Simulation summary

DFT (r2SCAN) predicts that a neutral Cu antisite on the Ga site in Pt2CuGa3 (R-3c) (simulation box of 24 atoms) has a density of states within about 0.4 eV of the Fermi energy of 0.319 states/eV per atom. optB88-vdW gives Ni incorporated on the Rh sublattice (site 1 of 2) in Rh3Co7 (P-6m2) (doped with 16.7% nickel) a density of states within about 0.4 eV of the Fermi energy of 1.207 states/eV per atom, a near-E_F spin polarization of -19.56 %, a net spin magnetic moment per cell of 26.47 μ_B and a maximum site-projected spin moment of 1.705 μ_B. r2SCAN+D4 gives a neutral As vacancy defect (next to 4 In) in In5AlN4As2 (P3m1) (simulation box of 36 atoms) a density of states within about 0.4 eV of the Fermi energy of 0.129 states/eV per atom. MS-PBEl gives Ba4ZnO (Cmcm) a density of states within about 0.4 eV of the Fermi energy of 0.934 states/eV per atom. DFT (LDA) predicts that Zn incorporated on the Ge sublattice in Mg2Co2Ge (C2/m) (site fraction 1/6) has a density of states within about 0.4 eV of the Fermi energy of 0.602 states/eV per atom. DFT (PBEsol) gives a neutral native Ca interstitial in CaPt3Cu2 (P6/mmm) (simulation box of 36 atoms) a density of states within about 0.4 eV of the Fermi energy of 0.559 states/eV per atom. DFT (PBEsol) gives Ag substituting for Ni in Ti2Pt2NiCuAl2 (P-4m2) (1 in 4) a density of states within about 0.4 eV of the Fermi energy of 0.581 states/eV per atom. HSE03 predicts that a neutral Mn vacancy defect (12-fold site) in Mn4C (Pm-3m) (simulation box of 40 atoms) has a density of states within about 0.4 eV of the Fermi energy of 0.569 states/eV per atom, a near-E_F spin polarization of -56.07 %, a net spin magnetic moment per cell of 115.3 μ_B and a maximum site-projected spin moment of 4.250 μ_B. DFT (PBEsol) gives a neutral native Rh interstitial in Ba5Rh2Au (Fmmm) (simulation box of 32 atoms) a density of states within about 0.4 eV of the Fermi energy of 0.642 states/eV per atom. DFT (LDA) gives Si incorporated on the Ru sublattice in Ru2Al3 (I4/mmm) (site fraction 1/10) a density of states within about 0.4 eV of the Fermi energy of 0.317 states/eV per atom. hybrid DFT (HSE06) gives neutral interstitial C in Ca2Zn3GaGe4 (P-4m2) (simulation box of 30 atoms) a density of states within about 0.4 eV of the Fermi energy of 0.179 states/eV per atom. hybrid DFT (HSE06) predicts that Li incorporated on the Zn sublattice (next to 2 Pd and 10 Zn) in PdZn8 (I4/mmm) (site fraction 1/24) has a density of states within about 0.4 eV of the Fermi energy of 0.201 states/eV per atom. r2SCAN+D3(BJ) gives Sn incorporated on the Si sublattice in Ge3SiC4 (Pm) (site fraction 1/4) a density of states within about 0.4 eV of the Fermi energy of 0.226 states/eV per atom. DFT (r2SCAN) predicts that Cu incorporated on the Ag sublattice in AgInSe2 (R-3m) (site fraction 1/7) has a density of states within about 0.4 eV of the Fermi energy of 0.307 states/eV per atom. DFT (PBEsol) predicts that Ca2Rh4Sn3Sb (P-4m2) has a density of states within about 0.4 eV of the Fermi energy of 0.508 states/eV per atom. DFT (PBEsol) predicts that Au substituting for Ni in Ni3In (Pm-3m) (1 in 24) has a density of states within about 0.4 eV of the Fermi energy of 1.134 states/eV per atom, a near-E_F spin polarization of -25.32 %, a net spin magnetic moment per cell of 4.802 μ_B and a maximum site-projected spin moment of 0.274 μ_B. r2SCAN+SOC gives a neutral Hf antisite on the Ir site (12-fold site) in HfIr6Si4 (P-6m2) (simulation box of 33 atoms) a density of states within about 0.4 eV of the Fermi energy of 0.390 states/eV per atom. DFT (LDA) gives Zn incorporated on the Co sublattice in Co4PdSe8 (I-4m2) (site fraction 1/8) a density of states within about 0.4 eV of the Fermi energy of 0.699 states/eV per atom. MS1 predicts that Fe incorporated on the Mn sublattice in Mn2Co5Ni (Cmmm) (site fraction 1/8) has a density of states within about 0.4 eV of the Fermi energy of 0.893 states/eV per atom, a near-E_F spin polarization of -6.39 %, a net spin magnetic moment per cell of 58.28 μ_B and a maximum site-projected spin moment of 3.030 μ_B. DFT (r2SCAN) predicts that Ru incorporated on the Fe sublattice in MnFeCo2 (P4/mmm) (site fraction 1/8) has a density of states within about 0.4 eV of the Fermi energy of 0.498 states/eV per atom, a near-E_F spin polarization of 26.92 % and a maximum site-projected spin moment of 3.263 μ_B. DFT (LDA) predicts that Sn2Ge4Te7 (R-3m) has a density of states within about 0.4 eV of the Fermi energy of 0.436 states/eV per atom. MS-B86bl predicts that BaMg11Zn (C2/m) has a density of states within about 0.4 eV of the Fermi energy of 0.446 states/eV per atom. DFT (r2SCAN) gives Cd incorporated on the Ga sublattice in MnCuGa (P-62m) (site fraction 1/9) a density of states within about 0.4 eV of the Fermi energy of 0.437 states/eV per atom, a near-E_F spin polarization of -39.87 %, a net spin magnetic moment per cell of 32.02 μ_B and a maximum site-projected spin moment of 3.645 μ_B. DFT (PBEsol) gives Na substituting for Mg in MgCu2O3 (Pmmn) (1 in 8) (remark: doubtful: the cells may be in different spin or electronic states, so their differences needn't come from the stated change) a density of states within about 0.4 eV of the Fermi energy of 0.320 states/eV per atom.